Computed values

HSE06+SOC predicts that hole carriers in Cu₄TiS₄ (space group I-42m, #121) has a Seebeck coefficient at 300 K (doping 1e+18 per cm³) of 654 μV/K, a Seebeck coefficient at 300 K (doping 1e+19 per cm³) of 457 μV/K, a Seebeck coefficient at 300 K (doping 1e+20 per cm³) of 264 μV/K and a Seebeck coefficient at 300 K (doping 1e+21 per cm³) of 110 μV/K.
HSE06+SOC gives hole carriers in CaScO(BO₃) (space group Pnma, #62) a Seebeck coefficient at 300 K (doping 1e+18 per cm³) of 630 μV/K, a Seebeck coefficient at 300 K (doping 1e+19 per cm³) of 432 μV/K, a Seebeck coefficient at 300 K (doping 1e+20 per cm³) of 243 μV/K and a Seebeck coefficient at 300 K (doping 1e+21 per cm³) of 87 μV/K.
HSE06+SOC gives free carriers (electrons) in K₄GeO₄ (space group P-1, #2) a Seebeck coefficient at 300 K (doping 1e+18 per cm³) of -392 μV/K, a Seebeck coefficient at 300 K (doping 1e+19 per cm³) of -203 μV/K and a Seebeck coefficient at 300 K (doping 1e+20 per cm³) of -63 μV/K.
HSE06+SOC gives electrons in InNbO3 (space group R-3) a Seebeck coefficient at 300 K (doping 1e+18 per cm³) of -718 μV/K, a Seebeck coefficient at 300 K (doping 1e+19 per cm³) of -520 μV/K, a Seebeck coefficient at 300 K (doping 1e+20 per cm³) of -322 μV/K and a Seebeck coefficient at 300 K (doping 1e+21 per cm³) of -128 μV/K.
r2SCAN+SOC gives holes in Mg4Te3S (space group Pmm2) a Seebeck coefficient at 300 K (doping 1e+18 per cm³) of 547 μV/K, a Seebeck coefficient at 300 K (doping 1e+19 per cm³) of 349 μV/K, a Seebeck coefficient at 300 K (doping 1e+20 per cm³) of 153 μV/K and a Seebeck coefficient at 300 K (doping 1e+21 per cm³) of 21 μV/K.
HSE06+SOC predicts that holes in Y2AgAuO4 (space group P-6m2) has a Seebeck coefficient at 300 K (doping 1e+18 per cm³) of 754 μV/K, a Seebeck coefficient at 300 K (doping 1e+19 per cm³) of 555 μV/K, a Seebeck coefficient at 300 K (doping 1e+20 per cm³) of 355 μV/K and a Seebeck coefficient at 300 K (doping 1e+21 per cm³) of 144 μV/K.
r2SCAN+SOC gives electrons in LaPdSb (space group P63/mmc) (remark: The undoped crystal's own electrons and holes change the coefficient by 10 μV/K or more up to 10²¹ per cm³ at 300 K, up to 10²¹ at 600 K and up to 10²¹ at 900 K, and the second set's often at heavier doping and lower temperature too. Those values, of which some even have their sign reversed, hang on the overlap, and on giving electrons and holes the same relaxation time. HSE06 gives these bands no gap) a Seebeck coefficient at 300 K (doping 1e+18 per cm³) of -16 μV/K, a Seebeck coefficient at 300 K (doping 1e+19 per cm³) of -17 μV/K, a Seebeck coefficient at 300 K (doping 1e+20 per cm³) of -31 μV/K and a Seebeck coefficient at 300 K (doping 1e+21 per cm³) of -84 μV/K.
HSE06+SOC gives hole carriers in PtSnTe (space group Pca2₁, #29) a Seebeck coefficient at 300 K (doping 1e+18 per cm³) of 372 μV/K, a Seebeck coefficient at 300 K (doping 1e+19 per cm³) of 279 μV/K, a Seebeck coefficient at 300 K (doping 1e+20 per cm³) of 136 μV/K and a Seebeck coefficient at 300 K (doping 1e+21 per cm³) of 55 μV/K.
r2SCAN+SOC gives holes in BaCdGe (space group P63/mmc) (remark: The undoped crystal's own electrons and holes change the coefficient by 10 μV/K or more up to 10²⁰ per cm³ at 300 K, up to 10²⁰ at 600 K and up to 10²⁰ at 900 K, and the second set's often at heavier doping and lower temperature too. Those values, of which some even have their sign reversed, hang on the overlap, and on giving electrons and holes the same relaxation time. r2SCAN can close a real gap. HSE06 gives these bands no gap) a Seebeck coefficient at 300 K (doping 1e+18 per cm³) of -8 μV/K, a Seebeck coefficient at 300 K (doping 1e+19 per cm³) of -7 μV/K, a Seebeck coefficient at 300 K (doping 1e+20 per cm³) of 6 μV/K and a Seebeck coefficient at 300 K (doping 1e+21 per cm³) of 13 μV/K.
HSE06+SOC predicts that free carriers (electrons) in ZnSnSbAs (space group Cc, #9) has a Seebeck coefficient at 300 K (doping 1e+18 per cm³) of -116 μV/K, a Seebeck coefficient at 300 K (doping 1e+19 per cm³) of -73 μV/K and a Seebeck coefficient at 300 K (doping 1e+20 per cm³) of -65 μV/K.
HSE06+SOC predicts that free carriers (electrons) in tetragonal ZrOS has a Seebeck coefficient at 300 K (doping 1e+18 per cm³) of -384 μV/K, a Seebeck coefficient at 300 K (doping 1e+19 per cm³) of -195 μV/K and a Seebeck coefficient at 300 K (doping 1e+20 per cm³) of -59 μV/K.
r2SCAN+SOC predicts that free carriers (electrons) in jadeite (NaAlSi₂O₆) (space group C2/c, #15) has a Seebeck coefficient at 300 K (doping 1e+18 per cm³) of -388 μV/K, a Seebeck coefficient at 300 K (doping 1e+19 per cm³) of -199 μV/K and a Seebeck coefficient at 300 K (doping 1e+20 per cm³) of -61 μV/K.